Computed values

cubic ruthenium germanide (Ru3Ge) (space group #221) was studied in DFT-PBEsol, where its elastic stiffness constant C12 equals 269.1 GPa, its elastic stiffness constant C44 equals 45.38 GPa, its maximum local spin moment equals 0.173 μ_B, its Poisson's ratio (Hill) equals 0.461, its polycrystalline longitudinal sound velocity equals 5.139 km/s and its speed of sound (shear waves, polycrystal) equals 1.379 km/s. Within DFT-HSE06, tetragonal cadmium beryllium oxide (Cd2Be3O5) (space group #119) is found to have a mass density of 5.564 g/cm^3, a mean nearest-neighbour (NN) spacing of 1.791 Å, an a of 2.938 Å, a unit-cell parameter c of 22.95 Å and an average nearest-neighbor distance at the 4-coordinate O site of 1.885 Å. In the lab, MnTe2 (Pa-3) shows a density of 6.15 g/cm³ (from lattice constant). Within r²SCAN+rVV10, MnTe2 (space group Cmce) is found to have an a of 3.930 Å, a lattice parameter b of 6.712 Å, a unit-cell parameter c of 12.28 Å, a mass density of 6.360 g/cm^3 and a mean nearest-neighbour (NN) spacing of 2.706 Å. Within DFT-PBEsol, monoclinic lead tin mercury sulfide (Pb2Sn2HgS5) (space group #8) (+0.5% biaxial strain in the (001) plane) is found to have a conduction-band effective mass of 0.26 m₀. cubic lutetium indium carbide (Lu3InC) (space group #221) (+0.8% biaxial strain in the (110) plane) was studied in DFT-r2SCAN, where its mass density equals 9.870 g/cm^3, its mean nearest-neighbour (NN) spacing equals 2.586 Å, its shortest Lu nearest-neighbour distance equals 2.389 Å, its first-shell Lu bond distance (max.) equals 2.402 Å and its lattice strain Δd/d0 of the (110) planes equals -0.330 %. monoclinic H2CdF4 (space group #12) (at 7.5 GPa) was studied in DSH, where its calculated energy gap equals 10.47 eV. Within TASK, tetragonal Pb4FeS2Te3 (space group #107) is found to have a magnetic moment per atom of 0.40 Bohr magnetons per atom. orthorhombic VTiGe2Si2 (space group #22) was studied in PET-OMat-S (machine-learned potential), where its bulk modulus equals 140 GPa.